Calculated properties

## atomic carbon adsorbed on rhodium (211) with CO preadsorbed at 9.4 per nm², in-plane cell area 1.07 nm²
RPBE//rev-vdW-DF2 results
remark: the same calculation in rev-vdW-DF2 missed its lab check on clean surfaces
energy of formation from CH4(g) and H2(g): 1.58 eV
adsorption energy relative to that on the clean surface (positive = destabilized): 0.24 eV

## Ir(CH2CHCHCH2)Cp adsorbed on Ir(211) precovered with 1.6 (Cp) per nm², 1.82 nm² cell
rev-vdW-DF2 results
remark: this method missed its lab check on clean surfaces
formation energy (against Ir(CH2CHCHCH2)Cp(g)): -3.80 eV
adsorption energy relative to that on the clean surface (positive = destabilized): 0.66 eV